Calculated properties

tetragonal SrHfO$_{3}$ (I4/mcm), copper atom occupying a hafnium lattice site (Cu$_{Hf}$), 1 of 6 replaced
functional: DFT (r2SCAN)
net spin moment of the cell: 1 μB
largest spin moment on one atom: 0.597 μB

AgCuF$_{6}$ (R-3), zinc atom occupying a copper lattice site (Zn$_{Cu}$), 1 of 4 replaced
functional: DFT (PBEsol)
net spin moment of the cell: 1 μB
largest spin moment on one atom: 0.441 μB

AgNCO (P2$_{1}$/m), neutral vacancy on the carbon sublattice (V$_{C}$), 32 atoms/cell
functional: vdW-DF-cx
net spin moment of the cell: 2 μB
largest spin moment on one atom: 0.781 μB

chalcopyrite CuBSe$_{2}$ (I-42d), palladium atom occupying a copper lattice site (Pd$_{Cu}$), 6.25% Pd substitution
functional: r2SCAN+D3(BJ)
net spin moment of the cell: 1 μB
largest spin moment on one atom: 0.411 μB

CsFeMo2O8 (P-3), neutral oxygen vacancy defect (VO) (4-fold site), supercell of 36 atoms
functional: DFT (PBEsol)
remark: not the ground state; doubtful
net spin moment of the cell: 13 μB

LiBaAs (P-6m2), Y substituting for Ba, 1 in 8
functional: r2SCAN+D3(BJ)
net spin moment of the cell: 1 μB
largest spin moment on one atom: 0.082 μB

CoNiCu (P4mm), neutral cobalt on the nickel site (Co$_{Ni}$) (next to 4 Cu and 8 Ni), 54 atoms/cell
functional: DFT (r2SCAN)
remark: doubtful
net spin moment of the cell: 46.27 μB

wurtzite ZnTe (P6$_{3}$mc), phosphorus atom occupying a zinc lattice site (P$_{Zn}$), 1 of 18 replaced
functional: DFT (r2SCAN)
net spin moment of the cell: 1 μB
largest spin moment on one atom: 0.467 μB

stannite-type Cu$_{2}$CdGeTe$_{4}$, rhenium atom occupying a cadmium lattice site (Re$_{Cd}$), 1 of 4 replaced
functional: DFT (PBEsol)
remark: doubtful: the moment doesn't fit the electron count, so bands are partly filled on this k-mesh
net spin moment of the cell: 0.554 μB
largest spin moment on one atom: 0.248 μB

SC16 GaAs (Pa-3), Mo substituting for Ga, 1 in 16
functional: BEEF-vdW
remark: doubtful: the moment doesn't fit the electron count, so bands are partly filled on this k-mesh
net spin moment of the cell: 1.491 μB
largest spin moment on one atom: 1.290 μB

RbLiCd$_{3}$O$_{4}$ (Cm), neutral lithium on the cadmium site (Li$_{Cd}$) (site 3 of 3), 27 atoms/cell
functional: DFT (r2SCAN)
net spin moment of the cell: 1 μB
largest spin moment on one atom: 0.434 μB

Ag$_{2}$ZnSnS$_{3}$Te (P1), phosphorus atom occupying a tellurium lattice site (P$_{Te}$), 1 of 4 replaced
functional: DFT-LDA
remark: doubtful
net spin moment of the cell: 0.397 μB
largest spin moment on one atom: 0.172 μB